Simulation summary

additional F atom in a-Ru<sub>37</sub>Ta<sub>37</sub>N<sub>26</sub>, in one cell, at the highest saddle of the easiest endless path, with nearby atoms Ta 2.07, Ta 2.12, Ru 2.17 Å away by DFT (r2SCAN) (remark: a learned potential made the glass; no mode is imaginary here, as the unstable one also moves the host) -> wavenumber of the lowest of three localised fluorine modes in a rigid host 110 1/cm, rigid-host ν<sub>vib</sub>(F) for the middle of the three modes 300 1/cm, highest of the three F vibrational frequencies with host atoms fixed 487 1/cm
additional F atom in a-W<sub>4</sub>N, in one cell, at the most stable site, with nearby atoms W 2.12, W 2.17, W 2.28 Å away by DFT (r2SCAN) (remark: a learned potential made the glass) -> wavenumber of the lowest of three localised fluorine modes in a rigid host 275 1/cm, rigid-host ν<sub>vib</sub>(F) for the middle of the three modes 355 1/cm, highest of the three F vibrational frequencies with host atoms fixed 406 1/cm
adatom of fluorine on the NiSi(010) surface terminated by a mixed nickel–silicon layer, axes b < a < c, the most weakly bound atom of an adsorbed layer of 10.4 F atoms/nm² (6 per cell), with the others left on the surface, most stable site by rev-vdW-DF2 (remark: metastable, as a structure with a displaced host atom lies lower) -> wavenumber ν̃ of the lowest of three localised fluorine vibrations in a static lattice 207 1/cm, middle of three vibrational eigenfrequencies with only the F atom free to move 215 1/cm, highest of the three vibrational frequencies of F (host atoms fixed) 587 1/cm
F at a subsurface interstitial site of the Si/Ti-terminated Ti<sub>5</sub>Si<sub>3</sub>(0001) surface, the most weakly bound atom of an adsorbed layer of 10.4 F atoms/nm² (5 per cell), with the others left on the surface, most stable site up to 2.15 Å deep by rev-vdW-DF2 -> wavenumber ν̃ of the lowest of three localised fluorine vibrations in a static lattice 261 1/cm, middle of three vibrational eigenfrequencies with only the F atom free to move 285 1/cm, highest of the three vibrational frequencies of F (host atoms fixed) 286 1/cm
transition state for diffusion of F into the Al-terminated θ-CuAl2(001) surface, the most weakly bound atom of an adsorbed layer of 9.6 F atoms/nm² (7 per cell), with the others left on the surface, between its most stable site up to 2.15 Å deep and that 2.15 to 5 Å deep by rev-vdW-DF2 (remark: the layer reconstructs the surface, and other reconstructions may be lower; a whole plane shifted sideways, so it may depend on the slab's size; the saddle leads to a state with a displaced host atom) -> smaller of the two fluorine normal-mode frequencies transverse to the reaction path with the host immobilized 176 1/cm, frozen-host vibration frequency of the fluorine atom for the harder of its two modes transverse to the path 355 1/cm
subsurface F interstitial in Al-terminated γ-TiAl(110), indices of the four-atom cell, the most weakly bound atom of an adsorbed layer of 10.2 F atoms/nm² (7 per cell), with the others left on the surface, most stable site up to 2.15 Å deep by rev-vdW-DF2 (remark: metastable, as a structure with another adatom moved lies lower) -> wavenumber ν̃ of the lowest of three localised fluorine vibrations in a static lattice 215 1/cm, middle of three vibrational eigenfrequencies with only the F atom free to move 255 1/cm, highest of the three vibrational frequencies of F (host atoms fixed) 421 1/cm